At the optPBE-vdW level, Hf2Rh2GaAl (P-6m2) (on the lattice of Ti2Rh2GaAl) shows a DOS within ~0.2 eV of E_F of 0.492 states/eV per atom.